First-principles data

| Compound | Symmetry | Case | Theory | Remark | Harmonic vibrational wavenumber [cm^-1] |
|---|---|---|---|---|---|
| InGaZnO4 | P2/m | N on O's site next to a vacancy of O, Ga and Zn ordered in rows, charge -1, C1 symmetry, local vibrational mode: the only one, mainly a stretch of Ga-N | HSE06 at r²SCAN's lattice | its lab check passed, but had no case like this | 759 |